First-principles data

| Compound | Symmetry | System | Method | Electronic DOS in a window of about ±0.2 eV centered on the Fermi energy [states/eV per atom] |
|---|---|---|---|---|
| SnTi4SiC2 | P-6m2 | uniaxial [11-20] strain of +0.5% | DFT (LDA) | 0.415 |